DFT results

With r²SCAN, we obtain for an YSc₂N₃(100) slab (P2₁/m) (11.3 Å film) an E_surf of 3.03 J/m2.

With GGA-PBEsol, we obtain for a neutral Ta-on-Nb antisite (site 2 of 3) in TaNb6 (I4/mmm) (35-atom cell) an electronic DOS in a window of about ±0.4 eV centered on the Fermi energy of 1.397 states/eV per atom.

With GGA-PBEsol, we obtain for a CrRh₅(010) slab (Cmmm) (16.8 Å film) an E_surf of 2.63 J/m2.

Calculations on Al2PAs (P1) with LDA yield a theoretical largest gap near EF of 1.538 eV and a theoretical gap between the highest occupied and lowest unoccupied levels of 1.538 eV.

With DD-r²SCANH, we obtain for a tantalum atom occupying an aluminum lattice site (Ta_Al) (4-fold site) in Ca₂Al₂O₅ (Ima2) (1 in 8) a theoretical gap between the highest occupied and lowest unoccupied levels of 3.922 eV.

Calculations on a Pt₄CuAl₃(100) slab (Fmmm) (4.0 Å film) with HSE yield a work function Φ of 4.80 eV.

With HSEsol, we obtain for a (112̄0)-cut slab of LiCrSe₂ (about 7 Å thick ({110} on the underlying cubic axes), with K for the outermost Li) a theoretical electronic band gap of 0.00 eV.

With r²SCAN+rVV10, we obtain for Ta₃WMo₈ (Immm) an electronic DOS in a window of about ±0.4 eV centered on the Fermi energy of 0.444 states/eV per atom.

Calculations on CaMg₄Ge₃ (P4/mmm) with r²SCAN yield an electronic DOS in a window of about ±0.4 eV centered on the Fermi energy of 0.156 states/eV per atom.

Calculations on P substituting for As in Pt5ZnAs (P4/mmm) (1 in 4) with r²SCAN yield a ΔE_sub of -0.67 eV.

Calculations on a TiSi(100) slab (Cmmm) (9.0 Å film) with GGA-PBEsol yield an E_surf of 1.78 J/m2.

Calculations on a pyrite-type PbO₂(110) slab (5.7 Å film) with HSE yield an electron affinity of 6.44 eV.